formula & case & theory & atomic charge of Ir in the first reactant from Hirshfeld population analysis [e] & bond distance d(O–H) (reactant 2, reacting bond) [Å] & Mayer bond order (MBO) of the reactive O–H bond in the second reactant & charge on the oxygen centre in the second reactant by Hirshfeld partitioning [e] \\
\hline
the gas-phase oxidative addition Ir(Me-amd)(CO)2 + H2O → IrH(Me-amd)(OH)(CO)2 & Me-amd: N,N'-dimethylacetamidinate & ωB97X-D3(BJ) & 0.06 & 0.96 & 1.00 & -0.33 \\